CdZnSeTe [P3m1] by PBE => atomic volume 29.4 Å³/atom